Simulation summary

When ZrTiF6 (Fm-3m) is calculated with r2SCAN meta-GGA (remark: not the ground state), the net magnetic moment μ is 0.25 Bohr magnetons per atom.

When InScO3 (No. 74) is calculated with r2SCAN meta-GGA, the reciprocal of the direction-averaged inverse hole effective mass is 1.127 m0.

We ran HSE06 hybrid DFT on TiPd (Pmma) (on the lattice of TiAg) and found that its lowest ω_opt(Γ) (< 0 if imaginary) is 64.70 cm-1.

We ran MACE-MPA-0 (machine-learned potential) on Pb5GeSe6 (No. 12) and found that its heat of formation is -0.50 eV atom⁻¹.

When SrCaN4 (C2) (+2% uniaxial strain along [010]) is calculated with HSE06 hybrid DFT, the average volume per atom is 14.3 Å³ per atom.

We ran r2SCAN meta-GGA on Ba4TlIn3Sb4 (Cm) and found that its incompressibility is 31 GPa.

When La2AgSi (No. 225) is calculated with BLYP, the lowest ω_opt(Γ) (< 0 if imaginary) is 66.74 cm-1.

We ran BEEF-vdW on CaCdF4 (P4/mmm) and found that its average volume per atom is 14.3 Å³ per atom.